Calculated properties

DFT (r2SCAN) predicts that trigonal barium silicide (-0.75% biaxial strain in the (11-20) plane) has a strain normal to the (11-20) plane of 0.394 %.

DFT (r2SCAN) gives Ga<sub>6</sub>Al<sub>2</sub>P<sub>5</sub>Sb<sub>3</sub> [R3m] (-1.6% biaxial strain in the (11-20) plane) a strain normal to the (11-20) plane of 1.022 %.

DFT (r2SCAN) predicts that Ir<sub>2</sub>Ni [P-3m1] (-0.75% biaxial strain in the (11-20) plane) has a strain normal to the (11-20) plane of 0.488 %.

hybrid DFT (HSE06) gives α-rhombohedral elemental boron (+1.6% biaxial strain in the (11-20) plane) a strain normal to the (11-20) plane of -0.435 %.

DFT (r2SCAN) predicts that ZrTiVN<sub>3</sub> [P3m1] (-1.5% biaxial strain in the (11-20) plane) has a strain normal to the (11-20) plane of 1.200 %.

DFT (PBEsol) predicts that hexagonal gadolinium sesquioxide (-0.8% biaxial strain in the (11-20) plane) has a strain normal to the (11-20) plane of 0.790 %.

hybrid DFT (HSE06) predicts that wurtzite GaAs [P63mc] (-3% biaxial strain in the (11-20) plane) has a strain normal to the (11-20) plane of 1.958 %.

DFT (r2SCAN) predicts that W4MoN5 [P-6m2] (-0.5% biaxial strain in the (11-20) plane) has a strain normal to the (11-20) plane of 0.348 %.

DFT (PBEsol) gives VTi2Si2C5 [P3m1] (+1.5% biaxial strain in the (11-20) plane) a strain normal to the (11-20) plane of -1.094 %.

hybrid DFT (HSE06) predicts that MgHfN2 [P3m1] (-1% biaxial strain in the (11-20) plane) has a strain normal to the (11-20) plane of 0.581 %.

DFT (r2SCAN) predicts that Al<sub>4</sub>N<sub>2</sub>PAs [R3m] (+3.6% biaxial strain in the (11-20) plane) has a strain normal to the (11-20) plane of -2.239 %.

DFT (r2SCAN) predicts that Nb<sub>2</sub>AuC [P6<sub>3</sub>/mmc] (+3% biaxial strain in the (11-20) plane) has a strain normal to the (11-20) plane of -2.567 %.

DFT (r2SCAN) predicts that Ti<sub>2</sub>NbCo<sub>6</sub>Ni<sub>3</sub> [R3m] (-1% biaxial strain in the (11-20) plane) has a strain normal to the (11-20) plane of 0.808 %.

DFT (r2SCAN) predicts that In3Ga2BSb6 [P3m1] (+2% biaxial strain in the (11-20) plane) has a strain normal to the (11-20) plane of -1.353 %.

DFT (r2SCAN) predicts that Sn<sub>6</sub>GeSi<sub>5</sub> [P3m1] (-1.5% biaxial strain in the (11-20) plane) has a strain normal to the (11-20) plane of 0.994 %.

hybrid DFT (HSE06) predicts that 2H-strontium nickelate (+0.8% biaxial strain in the (11-20) plane) has a strain normal to the (11-20) plane of -0.409 %.

DFT (r2SCAN) predicts that Ru<sub>2</sub>B<sub>3</sub> [P6<sub>3</sub>/mmc] (+1% biaxial strain in the (11-20) plane) has a strain normal to the (11-20) plane of -0.689 %.

DFT (r2SCAN) predicts that BaPbAu<sub>2</sub>As<sub>2</sub> [P-3m1] (+1.6% biaxial strain in the (11-20) plane) has a strain normal to the (11-20) plane of -1.276 %.

hybrid DFT (HSE06) predicts that rhombohedral bismuth iron oxide [R3c] (-1% biaxial strain in the (11-20) plane) has a strain normal to the (11-20) plane of 0.679 %.

DFT (r2SCAN) gives Ti4InN2S [P-6m2] (-1.2% biaxial strain in the (11-20) plane) a strain normal to the (11-20) plane of 0.802 %.

DFT (r2SCAN) gives Sr<sub>3</sub>RuFe<sub>2</sub>O<sub>9</sub> [P-3m1] (-1% biaxial strain in the (11-20) plane) a strain normal to the (11-20) plane of 0.589 %.

DFT (r2SCAN) predicts that In<sub>2</sub>Al<sub>2</sub>P<sub>3</sub>Sb [R3m] (-2% biaxial strain in the (11-20) plane) has a strain normal to the (11-20) plane of 1.452 %.

DFT (PBEsol) predicts that RbTiBr<sub>3</sub> [P6<sub>3</sub>/mmc] (-1.6% biaxial strain in the (11-20) plane) has a strain normal to the (11-20) plane of 1.367 %.

hybrid DFT (HSE06) predicts that Pb<sub>3</sub>Mg<sub>2</sub>Se<sub>5</sub> [R-3m] (-1% biaxial strain in the (11-20) plane) has a strain normal to the (11-20) plane of 0.897 %.

DFT (r2SCAN) gives BeCu<sub>4</sub>S<sub>5</sub> [R3m] (+1% biaxial strain in the (11-20) plane) a strain normal to the (11-20) plane of -1.042 %.

DFT (PBEsol) gives corundum-type Mg<sub>4</sub>Ta<sub>2</sub>O<sub>9</sub> (+3% biaxial strain in the (11-20) plane) a strain normal to the (11-20) plane of -2.150 %.

DFT (r2SCAN) predicts that CuZnAs [P6<sub>3</sub>mc] (-4.5% biaxial strain in the (11-20) plane) has a strain normal to the (11-20) plane of 3.325 %.

DFT (r2SCAN) gives trigonal InAlWO6 [P-31c] ((11-20)-plane biaxial strain: +2.4%) a strain normal to the (11-20) plane of -1.728 %.

DFT (r2SCAN) gives MoSiGe [P3212] (+0.75% biaxial strain in the (11-20) plane) a strain normal to the (11-20) plane of -0.385 %.

r²SCAN+D3(BJ) gives CdI2-type titanium(IV) telluride (-2% biaxial strain in the (11-20) plane) a strain normal to the (11-20) plane of 0.920 %.

DFT (PBEsol) gives Co8NiAg [P3m1] (+2% biaxial strain in the (11-20) plane) a strain normal to the (11-20) plane of -1.386 %.

hybrid DFT (HSE06) gives Na2SrSe2 [P-3m1] (+1% biaxial strain in the (11-20) plane) a strain normal to the (11-20) plane of -0.692 %.